Simulation summary

crystal & symmetry & method & ΔE$_f$ [eV atom⁻¹] \\
\hline
trigonal Ge$_2$TeCl$_3$ & P3m1, No. 156 & r2SCAN+rVV10 & -0.59 \\
tetragonal Y$_4$BS$_3$ & I4/mmm, No. 139 & DFT (PBEsol) & -1.73 \\